First-principles data

Formula & Case & Functional & Remark & Result \\
\hline
Langmuir–Hinshelwood step cyclo[C(C(CH$_{2}$)$_{2}$)CH(O)CHC(CH)CHCH](a) + O(a) → cyclo[C(C(CH$_{2}$)$_{2}$)CH(O)CHC(C)CHCH](a) + OH(a) over Ru(0001) & - & rev-vdW-DF2 & not checked against measurements & surface reaction energy ΔE, each adsorbate in its own cell 0.47 eV \\
the reaction MoOI4* → MoOI3* + I* on Mo(321) & - & rev-vdW-DF2 & this method puts whole depositions too far uphill; a pose with a barely broken bond is lower & surface reaction energy ΔE, each adsorbate in its own cell -1.46 eV \\
alpha-cristobalite SiO$_{2}$ (101) surface, single silanol coverage 4.9 /nm² & reaction O-SiH(NMe2)2* + O → O-Si(NMe2)2* + OH (hydrogen abstraction by a radical; following O-H* + SiH(NMe2)3 → O-SiH(NMe2)2* + HNMe2; the grafted Si is bonded to one O of the surface), slab model with a 1.63 nm² lateral cell & HSE06-D3(BJ)//r2SCAN+rVV10 & not checked against measurements & reaction energy ΔE, separated reactants → separated products, at the most favorable site found -0.46 eV \\